Crystal	Symmetry	Case	Theory	Remark	Result
AlMo₃	Pm3̄n	Ga_Mo defect, chemical-potential range limited by precipitation of the pure elements or by vacancies forming spontaneously, without other compounds as competing phases	DFT-r2SCAN	not checked against measurements	solution energy (Mo-rich, Ga from bulk Ga) 1.31 eV; solution energy (Al-rich, Ga from bulk Ga) 0.97 eV
VN	P-6m2	Re on V's site	DFT-r2SCAN	not checked against measurements	solution energy (against bulk Re and bulk V) 2.19 eV
TaN	P6̄m2	Sbᵢ defect	RPBE on r2SCAN geometries	not checked against measurements; it pushes an atom of N off its site	solution energy (against bulk Sb) 13.80 eV
Nb₄N₃	I4/mmm	Crᵢ defect	optB86b-vdW on r2SCAN geometries	not checked against measurements	solution energy (against bulk Cr) 4.83 eV
NiSi₂	Fm3̄m	Rh_Si defect, chemical-potential range limited by precipitation of the pure elements or by vacancies forming spontaneously, without other compounds as competing phases	optB86b-vdW on r2SCAN geometries	not checked against measurements; may not be converged with the cell's size	solution energy (Ni-rich, Rh from bulk Rh) -1.38 eV; solution energy (Si-rich, Rh from bulk Rh) -0.89 eV
a-Hf₂Si₂O₅N₂	-	one Ar atom, min.-energy site, 1 cell, d(center–nearest atom) = 2.61 Å in pristine glass, min. contact d(Ar···O) = 2.81 Å	PBE0-D3(BJ) on r2SCAN+rVV10 geometries	not checked against measurements; a learned potential made the glass	solution energy (from the free gas, negative if bound) 0.22 eV
CoSi2	Fm-3m	P trapped at a vacancy of Si, P next to 4 Co and 6 Si, including the vacancy's formation, P taken from PH3 with release of H2, removed Si referred to the pure element	RPBE on rescaled r2SCAN geometries	not checked against measurements	solution energy (without zero-point energy) 0.25 eV; solution energy (with zero-point energy from r2SCAN) 0.08 eV
additional W atom in organosilicate glass (SiCOH) containing one CH3 group for every three Si	-	total charge +1, E_F halfway between the band edges, sample mean over cells with the metal at each cell's lowest-energy site	r2SCAN+rVV10 on r2SCAN geometries	not checked against measurements; the glass is a bond-switching model	solution energy (against bulk W) 5.74 eV; solution energy (against a free W atom) -2.61 eV
Ti atom inserted into amorphous SiO₂	-	total charge +1, E_F halfway between the band edges, sample mean over cells with the metal at each cell's lowest-energy site	DFT-r2SCAN	not checked against measurements; a learned potential made the glass	solution energy (against bulk Ti) 0.64 eV; solution energy (against a free Ti atom) -4.00 eV
interstitial Ge atom in a-SiOₓ (x = 1.5)	-	in the 0 charge state, mean over the most stable site of each cell	DFT-r2SCAN	not checked against measurements; the glass is a bond-switching model	solution energy (against bulk Ge) 1.98 eV; solution energy (against a free Ge atom) -1.90 eV
Ta₄N₅	I4/m	B trapped at a vacancy of N, the lowest of the inequivalent N sites, B coordinated by 5 Ta, vacancy formation included, B referenced to α-rhombohedral B, removed N to the pure element	RPBE on rescaled r2SCAN geometries	not checked against measurements	solution energy (without zero-point energy) 1.58 eV
WN	Pm3̄m	Sb_W defect, chemical-potential range limited by precipitation of the pure elements or by vacancies forming spontaneously, without other compounds as competing phases	PBEsol on r2SCAN geometries	not checked against measurements	solution energy (W-rich, Sb from bulk Sb) 4.90 eV; solution energy (N-rich, Sb from bulk Sb) 3.80 eV
an extra Ru atom in amorphous SiBCN with 8% H	-	charge -1, Fermi level at mid-gap, mean over cells' lowest sites	r2SCAN+rVV10 on r2SCAN geometries	not checked against measurements; the glass is a bond-switching model; charge or spin leaves the guest in some cells; the guest binds to a flaw of the glass in some cells; the glass settled further in some cells	solution energy (against bulk Ru) 2.12 eV; solution energy (against a free Ru atom) -4.55 eV
Al atom inserted into amorphous NbN	-	relaxation started from the biggest holes in the network, averaged over sites	DFT-r2SCAN	not checked against measurements; a learned potential made the glass; an estimate, as the glass settled further at some sites; the glass settled further at some sites	solution energy (against bulk Al) -0.05 eV
TiC	Fm3̄m	I trapped at a vacancy of Ti, I neighboring 6 C, incl. Ti vacancy formation, μ_I from HI with H₂ as product, μ_Ti from pure Ti	PBEsol on rescaled r2SCAN geometries	not checked against measurements	solution energy (without zero-point energy) 9.48 eV; solution energy (with zero-point energy from r2SCAN) 9.50 eV
IrAl	Pm-3m	Rh on Ir's site	PBEsol on r2SCAN geometries	not checked against measurements	solution energy (against bulk Rh and bulk Ir) -0.34 eV
MoP	P6̄m2	N trapped at a vacancy of P, N coordinated by 6 Mo, vacancy formation energy included, N referenced to N₂ gas and removed P to elemental P	r2SCAN+rVV10 on rescaled r2SCAN geometries	not checked against measurements	solution energy (without zero-point energy) 2.05 eV; solution energy (with zero-point energy from r2SCAN) 2.03 eV
Al₃Nb	I4/mmm	In_Nb defect, chemical-potential range limited by precipitation of the pure elements or by vacancies forming spontaneously, without other compounds as competing phases	RPBE on r2SCAN geometries	not checked against measurements	solution energy (Nb-rich, In from bulk In) 4.01 eV; solution energy (Al-rich, In from bulk In) 2.34 eV
HfN	Fm-3m	interstitial Sb	RPBE on r2SCAN geometries	not checked against measurements; it pushes an atom of N off its site	solution energy (against bulk Sb) 11.87 eV
a-Na₂Si₂O₅	-	one H2O molecule, min.-energy site, 1 cell, d(center–nearest atom) = 1.42 Å in pristine glass, min. contact d(H···O) = 1.56 Å	rev-vdW-DF2 on r2SCAN+rVV10 geometries	not checked against measurements; a learned potential made the glass; bonds of the glass change; for the intact gas, which may also react with the glass	solution energy (from the free gas, negative if bound) -1.18 eV
Ti2N	P42/mnm	interstitial V	RPBE on r2SCAN geometries	not checked against measurements	solution energy (against bulk V) 4.65 eV
TaB₂	P6/mmm	Pd_Ta defect	DFT-r2SCAN	not checked against measurements; the ideal crystal is unstable in this method	solution energy (against bulk Pd and bulk Ta) 2.36 eV
W atom inserted into amorphous Ga₂O₃	-	total charge +5, E_F halfway between the band edges, sample mean over cells with the metal at each cell's lowest-energy site	r2SCAN+rVV10 on r2SCAN geometries	not checked against measurements; a learned potential made the glass; charge or spin leaves the guest in some cells	solution energy (against bulk W) -2.69 eV; solution energy (against a free W atom) -11.04 eV
MoSi2	I4/mmm	In on Si's site, rich limits set by the pure elements or spontaneous vacancies, ignoring other compounds	optB86b-vdW on r2SCAN geometries	not checked against measurements; may not be converged with the cell's size	solution energy (Mo-rich, In from bulk In) 1.50 eV; solution energy (Si-rich, In from bulk In) 2.19 eV